formula & space group & case & theory & remark & volume [Å³/atom] \\
\hline
Ti3C2 (titanium carbide) & R-3m, rhombohedral & - & r2SCAN+rVV10 & - & 12.0 \\
ordered Cd0.4Hg0.2Zn0.4Te & R3m, rhombohedral & - & r2SCAN & - & 32.6 \\
Ga2La6NO & Fm-3m, cubic & - & r2SCAN & - & 25.5 \\
In3Sn intermetallic & Pm-3m, cubic & - & PET-OMat-S (machine-learned potential) & - & 27.7 \\
B2Al4AsSb5 & P3m1 & - & r2SCAN & - & 24.6 \\
Mg6Se4TeS & Cm & - & PET-OMat-S (machine-learned potential) & - & 27.4 \\
AuGeAs & P3m1, trigonal & - & PET-OMat-S (machine-learned potential) & doubtful: it relaxed to a cell whose proportions differ from the given one's by over 8% & 19.6 \\
MgBa2B2S6 & C2/m, monoclinic & - & WC & - & 21.9 \\
PbGe4C & P3m1 & - & GAM & - & 22.9 \\
ordered MgSn0.5Ge0.5Se3 & R3, rhombohedral & - & PBEsol & - & 23.2 \\
Cu2ZnSiS2Se2 & Fmm2 & -1% biaxial strain in the (001) plane & PBEsol & - & 18.9 \\
HfZrInN & P-3m1 & - & r2SCAN+D3(BJ)-ATM & - & 17.0 \\